First-principles data

MgHgS2 [Pmc21] by SevenNet-0+D3(BJ) (machine-learned potential) → enthalpy of formation -0.82 eV per atom
SrCrF6 [No. 166], (11-20) slab, 10.7 Å film by r²SCAN → maximum spin magnetic moment on a single atom 2.008 μB
ZnSnBi2 [No. 122], point defect Pb_Sn, 1 in 8 by N12 (remark: doubtful: it includes the strain energy of another functional's geometry) → substitution energy 0.42 eV
GdPd4In [No. 216] by GGA-PBEsol → volume 17.6 Å³ per atom